Simulation summary

r2SCAN+rVV10 predicts that monoclinic (P21/c) HfO2 with Al on 6.25% of the cation sites and Ta on 6.25% of the cation sites (clamped to the polar phase's (001) plane at 0% biaxial strain, in its own lowest orientation, one quasi-random Hf28Al2Ta2O64 cell) (remark: not checked against measurements) has a ΔE vs. polar Pca21 film of -29.5 meV per formula unit.
r2SCAN+rVV10 gives the reaction O-H* + ZnMe2 → O-ZnMe* + CH4 (first ligand exchange) on hydroxylated rutile-phase SnO2(110) bearing 4.7 terminal and 4.7 bridging OH groups per nm² (A = 1.29 nm² per surface cell) (remark: sensitive to the slab's thickness) a ZPE contribution to the surface reaction barrier Ea, referenced to the adsorbed reactant of -0.12 eV, a ZPE(TS) − ZPE(separated reactants) of -0.08 eV, a change in zero-point energy on adsorption, before reaction of 0.04 eV and a ZPE correction to the reaction energy, separated reactants → separated products of -0.01 eV.
HISS predicts that interstitial O near the interface of GeO2 on Ge(001) (5.2 Å into the amorphous GeO2 from interface 1, bonded to 1 Ge + 1 O at charge 0, bonded to 2 Ge at charge -2) (remark: one site in one model; the defect moves or rebonds away from this site; its depth differs with its charge; the same calculation in HSE06 missed its lab check) has an Et − Ev (0/-2), Ge of 0.60 eV.
LAK ΔSCF on r2SCAN geometries gives an O atom (neighbours Zn at 1.96 Å (which has 4 O), Zn at 1.98 Å (4 O), In at 2.14 Å (5 O), In at 2.46 Å (5 O); 3.73 Å from the defect) at an O vacancy (charge +2; the missing O was bonded to 5 Zn; nearest metals Zn at 2.0 Å, Zn at 2.1 Å, Zn at 2.1 Å, Zn at 2.5 Å and Zn at 2.5 Å) in amorphous In-Zn-O with In:Zn = 1:2 (remark: not checked against measurements; a learned potential made the glass; includes a lasting rearrangement of the glass; without the cell's charged background, about 0.2 eV higher per unit of positive charge) an O 1s core-level shift (CLS) from the mean O binding energy in the pristine film of -0.02 eV.
DD-PBE0 predicts that amorphous indium tin zinc oxide (In:Sn:Zn = 1:1:1 in atomic ratio) with interstitial hydrogen (model 1 (150 atoms/cell), Fermi level at EC, reservoir ½H2) (remark: a learned potential made the glass; the activation energy is too high, to judge by measurements on In-Ga-Zn oxides) has an E_f + Em (lowest formation energy, long-range migration barrier), q = +1 of 0.29 eV.
DD-PBE0 on HSE06 geometries predicts that the vacancy-scandium pair (VC–ScSi) in 4H-SiC (P6_3mc) (4H polytype, charge -2, spin 1/2, on the hexagonal site of C and the quasi-cubic site of Si, about Cs symmetry, nucleus: Sc with 4 C at 2.18 to 2.95 Å, part of the defect and with the most spin) (remark: transition-metal guests' couplings missed their lab check) has a ⁴⁵Sc isotropic hfc constant of 15.8 MHz and an axial anisotropic part b of the scandium-45 hyperfine tensor (A∥ = a + 2b) of 28.2 MHz.
optB88-vdW//rev-vdW-DF2 predicts that MoBr4/Mo3Si(110) (Si termination, CH3 precoverage 7.4 nm⁻²) (in-plane cell area 1.35 nm²) (remark: the same calculation in rev-vdW-DF2 missed its lab check on clean surfaces; the layer has a lower arrangement that the search missed) has an adsorption energy E_ads (negative = bound) of -0.61 eV.
r2SCAN on HSE06 geometries predicts that the fluorine-fluorine pair (FO–FO) in zircon (ZrSiO4) (charge +1, spin 1/2, about C2 symmetry, nucleus: O with 1 Si at 1.63 Å and 2 Zr at 2.16 to 2.24 Å, 2.24 Å from the atom with the most spin, mean of 2 alike) (remark: this charge is never the stable one; in a test radical the isotropic part was over 25% off the all-electron value) has a ¹⁷O isotropic hyperfine coupling constant of 0.86 MHz and a ¹⁷O dipolar hyperfine coupling T (A∥ = a_iso + 2T) of -0.50 MHz.